formula	space group	functional	result
Rb₂TlAsF₆	R3, rhombohedral	r2SCAN + spin-orbit coupling	magnitude of the valence-band spin splitting 5 meV; linear spin-splitting coefficient for holes 0.14 eV Å; SOC-induced conduction-band spin splitting 33 meV; CB spin-splitting coefficient α 0.36 eV Å
NbVCAs	P63mc	r2SCAN meta-GGA	Nb 4d contribution to N(E_F) in states per eV per Nb atom 0.55; V 3d contribution to N(E_F) in states per eV per V atom 0.99; C 2p contribution to N(E_F) in states per eV per C atom 0.071; As 4s contribution to N(E_F) in states per eV per As atom 0.015; As 4p contribution to N(E_F) in states per eV per As atom 0.15
LaPdPtGa₂	P4/nmm, tetragonal	r2SCAN meta-GGA	Drude plasma energy ħΩ_p 4.32 eV; r.m.s. Fermi speed 4.77 ×10⁵ m/s; ρλ 13.7 ×10⁻¹⁶ Ω m²; lowest free-carrier plasma energy 2.52 eV; ω_p,max 4.98 eV; ρλ along the most favorable axis 10.3 ×10⁻¹⁶ Ω m²
BaAgIn2Pb	I4mm	r2SCAN meta-GGA	unscreened free-electron (Drude) plasma energy 3.71 eV; minimum Drude plasma frequency over polarization directions 2.04 eV; first (lowest) plasmon energy 10.22 eV; negative of the ratio of the real to the imaginary part of the permittivity at 633 nm 0.23; absorptance averaged over the solar spectrum in the opaque limit 39 %; light transmittance τ_v of a 10 nm layer 19 %